First-principles data

PET-OMat-S (machine-learned potential) gives Cd4SeTe3 (P-43m, no. 215) a volume of 34.7 Å³ per atom.